HfZrO4 (Pc), C on O's site next to a vacancy of O, polar orthorhombic phase, Hf and Zr in alternate (001) planes, charge +3, spin 1/2, on the O site with 1 Hf and 2 Zr at a mean 2.11 Å and the O site with 2 Hf and 1 Zr at a mean 2.11 Å, about C1 symmetry, nucleus: Zr with 6 O at 2.04 to 2.28 Å and 1 C at 2.27 Å, 2.27 Å from the atom with the most spin by DD-PBE0 on HSE06 geometries (remark: the isotropic part is numerically unsure by about 3 MHz; the isotropic part lacks core polarization) -> ⁹¹Zr Fermi contact term A_iso 8.72 MHz
monoclinic zirconia (P2_1/c), (V_O + V_O) complex, charge -1, spin 1/2, on the O site with 4 Zr at a mean 2.21 Å and the O site with 4 Zr at a mean 2.21 Å, about Ci symmetry, nucleus: Zr with 5 O at 2.06 to 2.26 Å, with the most spin, mean of 2 alike by DD-PBE0 on HSE06 geometries (remark: hardly checked against measurements for such a metal; much of the isotropic part may be the PAW potential's error; the isotropic part is numerically unsure by about 3 MHz; the orbital term is left out, and may be large; the isotropic part lacks core polarization) -> ⁹¹Zr Fermi contact term A_iso 7.18 MHz